Calculated properties

With rev-vdW-DF2, we obtain for the band of the O-H stretch of hydrogen-bonded OH bonded to Si (the 3rd highest in wavenumber of 3 such; one mode per cell) at the reacting site after the step O-H* + SiMe3(NEt2) → O-SiMe2(NEt2)* + CH4 on OH-terminated amorphous SiO₂ (4.1 OH nm⁻²) (in-plane cell area of 1.5 nm²) (remark: such values missed their lab check in r2SCAN+rVV10; one small patch, and a learned potential made the glass; the product may have lower forms) a harmonic wavenumber of 2609 cm-1. With PBEsol at r²SCAN's lattice, we obtain for the C(N)-Hᵢ associate in wurtzite AlN (space group P6₃mc, No. 186) (charge +4, C1 symmetry, local vibrational mode: the highest of 4, mainly a stretch of C-H) (remark: the structure may be metastable in r2SCAN) a harmonic wavenumber of 3052 cm-1. With rev-vdW-DF2, we obtain for the band of the O-H stretch of OH bonded to two La (one mode per cell) at the reacting site after the step O-H* + HfCl4 → O-HfCl3* + HCl on hydroxylated hexagonal La2O3(0001), with 10.0 OH per nm² (1.2 nm² cell) (remark: such values missed their lab check in r2SCAN+rVV10; one of several forms of this termination; the product may have lower forms) a harmonic wavenumber of 3690 cm-1. With rev-vdW-DF2, we obtain for the band of the bend of OH bonded to Ga and In (the 4th highest in wavenumber of 4 such; 2 modes per cell) at the reacting site after the step O-H* + WF6 → O-WF5* + HF on OH-terminated amorphous InGaZnO₄ (6.9 OH nm⁻²) (in-plane cell area of 1.2 nm²) (remark: such values missed their lab check in r2SCAN+rVV10; one small patch, and a learned potential made the glass; the product may have lower forms) a harmonic wavenumber (intensity-weighted mean) of 465 cm-1.